{"compound": "TiPtCo2Si2", "space_group": "P-4m2", "method": "rSCAN", "mean atomic volume [Å³/atom]": 14}
{"compound": "GaAl2Fe9", "space_group": "C2/m", "system": "ordered C2/m structure", "method": "HSE06 hybrid DFT", "remark": "doubtful: it includes the strain energy of another functional's geometry", "energy relative to the ordered Immm structure [meV/atom]": -2.050}
{"compound": "KUCuS3", "space_group": "Cmcm", "system": "+1.5% uniaxial strain along [001]", "method": "PBEsol+SOC", "net spin moment [μB/atom]": 0.3}
{"compound": "CuGeF6", "space_group": "R-3", "method": "r2SCAN meta-GGA", "mean atomic volume [Å³/atom]": 12}